According to r²SCAN+rVV10, a neutral O interstitial in MnNi14As in P4/mmm (32-atom cell) has a density of electronic states g(E) within roughly 0.4 eV on either side of the Fermi level of 1.003 states/eV per atom, a degree of spin polarisation around E_F of -62.40 %, a net spin magnetization integrated over the cell of 25.37 μ_B and a max. atomic spin moment m_s of 3.670 μ_B.
At the r²SCAN level, As substituting for N in Hf3ZrCN3 in Pm-3m (1 in 12) shows a density of electronic states g(E) within roughly 0.4 eV on either side of the Fermi level of 0.280 states/eV per atom.
According to r²SCAN, Ti at the Hf position (TiHf) (next to 6 N) in Hf₂Nb₂CN₃ in P4/mmm, No. 123 (1 out of 8) has a density of electronic states g(E) within roughly 0.4 eV on either side of the Fermi level of 0.401 states/eV per atom.
At the GGA-PBEsol level, YHf₂Rh₃ in P4/mmm, No. 123 shows a density of electronic states g(E) within roughly 0.4 eV on either side of the Fermi level of 0.727 states/eV per atom.
According to GGA-PBEsol, a neutral vacant Sn site (VSn) in Hf₆MnSn₂ in P6̄2m, No. 189 (cell size N_atoms = 27) has a density of electronic states g(E) within roughly 0.4 eV on either side of the Fermi level of 0.971 states/eV per atom.
At the r²SCAN level, Pd substituting for Ni (next to 3 Cr and 9 Ni) in CrNi5 in P-62m (1 in 30) shows a density of electronic states g(E) within roughly 0.4 eV on either side of the Fermi level of 1.199 states/eV per atom, a degree of spin polarisation around E_F of -21.14 %, a net spin magnetization integrated over the cell of 33.55 μ_B and a max. atomic spin moment m_s of 2.509 μ_B.
At the r²SCAN+D3(BJ) level, Zr₃Se₂Te₄ in P3̄m1, No. 164 shows a density of electronic states g(E) within roughly 0.4 eV on either side of the Fermi level of 0.247 states/eV per atom.
At the HSE level, Mg at the Sc position (MgSc) (next to 6 Ga, 2 Mn and 6 Sc) in Sc₆MnGa₅ in Immm, No. 71 (1 out of 12) shows a density of electronic states g(E) within roughly 0.4 eV on either side of the Fermi level of 0.291 states/eV per atom.
At the HISS level, CaY₂Te₃ in P3̄m1, No. 164 shows a density of electronic states g(E) within roughly 0.4 eV on either side of the Fermi level of 0.330 states/eV per atom.
According to optB88-vdW, IrPt₂Al₄ in C2/m, No. 12 has a density of electronic states g(E) within roughly 0.4 eV on either side of the Fermi level of 0.144 states/eV per atom.
According to rVV10, neutral interstitial As (Asᵢ) in As₁₀Te₃ in R3̄m, No. 166 (cell size N_atoms = 52) has a density of electronic states g(E) within roughly 0.4 eV on either side of the Fermi level of 0.279 states/eV per atom.
At the MS0 level, Ba₂Mg₃Si₄ in P1̄, No. 2 shows a density of electronic states g(E) within roughly 0.4 eV on either side of the Fermi level of 0.212 states/eV per atom.
According to r²SCAN, a neutral vacant Ni site (VNi) (7-fold site) in SrCaNi₄Sn₂ in P6̄m2, No. 187 (cell size N_atoms = 32) has a density of electronic states g(E) within roughly 0.4 eV on either side of the Fermi level of 0.619 states/eV per atom.
According to SG4, P at the Te position (PTe) (site 1 of 3) in Pt₃PdTe₈ in C2/m, No. 12 (1 out of 24) has a density of electronic states g(E) within roughly 0.4 eV on either side of the Fermi level of 0.401 states/eV per atom.
At the HSE03 level, Zr₆NbMoC₈ in C2/m, No. 12 shows a density of electronic states g(E) within roughly 0.4 eV on either side of the Fermi level of 0.202 states/eV per atom.
According to rev-vdW-DF2, rock-salt HfN in Fm-3m has a density of electronic states g(E) within roughly 0.4 eV on either side of the Fermi level of 0.287 states/eV per atom.
According to HSE, Bi at the Ta position (Bi_Ta) (next to 4 Ta and 12 V) in HfTa₃V₈ in P3m1, No. 156 (Bi doping level: 16.7%) has a density of electronic states g(E) within roughly 0.4 eV on either side of the Fermi level of 0.802 states/eV per atom.
At the HISS level, a neutral vacant Ag site (VAg) (4-fold site) in Sr₂Ag₃GaAl₄ in P4̄m2, No. 115 (cell size N_atoms = 30) shows a density of electronic states g(E) within roughly 0.4 eV on either side of the Fermi level of 0.370 states/eV per atom.
At the LDA level, Pd substituting for Cu in V3Cu2 in I4/mmm (1 in 10) shows a density of electronic states g(E) within roughly 0.4 eV on either side of the Fermi level of 0.822 states/eV per atom.
According to BEEF-vdW, a neutral Ge interstitial in SnGe2Si5 in P3m1 (48-atom cell) has a density of electronic states g(E) within roughly 0.4 eV on either side of the Fermi level of 0.218 states/eV per atom.
According to GGA-PBEsol, Mg₂YGa₄ in C2/c, No. 15 has a density of electronic states g(E) within roughly 0.4 eV on either side of the Fermi level of 0.418 states/eV per atom.
At the optPBE-vdW level, Ti at the Nb position (TiNb) in NbRu₂Ni in P4/mmm, No. 123 (1 out of 8) shows a density of electronic states g(E) within roughly 0.4 eV on either side of the Fermi level of 0.869 states/eV per atom.
At the HSE level, Nb at the Hf position (NbHf) in Mg₂HfIn in P4/mmm, No. 123 (1 out of 8) shows a density of electronic states g(E) within roughly 0.4 eV on either side of the Fermi level of 0.345 states/eV per atom.
At the LDA level, Ga₆NAs₄Sb in Cm, No. 8 shows a density of electronic states g(E) within roughly 0.4 eV on either side of the Fermi level of 0.111 states/eV per atom.
At the optB88-vdW level, a neutral vacant Al site (VAl) (12-fold site) in CoAl₃ in Cmcm, No. 63 (cell size N_atoms = 24) shows a density of electronic states g(E) within roughly 0.4 eV on either side of the Fermi level of 0.430 states/eV per atom, a degree of spin polarisation around E_F of -0.56 %, a net spin magnetization integrated over the cell of 0.136 μ_B and a max. atomic spin moment m_s of 0.068 μ_B.
According to r²SCAN+D3(BJ), Lu at the Y position (LuY) in MgY₂Cu₂ in P4/mbm, No. 127 (Lu doping level: 12.5%) has a density of electronic states g(E) within roughly 0.4 eV on either side of the Fermi level of 0.804 states/eV per atom.
At the TM level, a neutral Te-on-Sr antisite (TeSr) (next to 2 Bi and 4 Te) in Sr₄BiTe₃ in Pm3̄m, No. 221 (cell size N_atoms = 32) shows a density of electronic states g(E) within roughly 0.4 eV on either side of the Fermi level of 0.467 states/eV per atom.
At the HISS level, FeCoNiB₃ in Cm, No. 8 shows a density of electronic states g(E) within roughly 0.4 eV on either side of the Fermi level of 0.177 states/eV per atom, a degree of spin polarisation around E_F of -2.66 % and a max. atomic spin moment m_s of 2.433 μ_B.
According to r²SCAN, MgIrSn in P4/nmm, No. 129 has a density of electronic states g(E) within roughly 0.4 eV on either side of the Fermi level of 0.352 states/eV per atom, a shear modulus (VRH average) of 39.30 GPa, an aggregate Young's modulus Y (VRH) of 103.8 GPa, a C11 of 185.5 GPa, a C12 of 54.88 GPa and a C13 of 54.42 GPa.
According to GGA-PBEsol, a neutral vacant Sr site (VSr) in SrIrIn₆ in Pmma, No. 51 (cell size N_atoms = 32) has a density of electronic states g(E) within roughly 0.4 eV on either side of the Fermi level of 0.333 states/eV per atom.
According to HSE, W at the Cu position (WCu) in Cu₃Sn in P6₃/mmc, No. 194 (1 out of 18) has a density of electronic states g(E) within roughly 0.4 eV on either side of the Fermi level of 0.274 states/eV per atom.
At the r²SCAN+rVV10+SOC level, Sc₄ZrCu in P4/mmm, No. 123 shows a density of electronic states g(E) within roughly 0.4 eV on either side of the Fermi level of 1.218 states/eV per atom.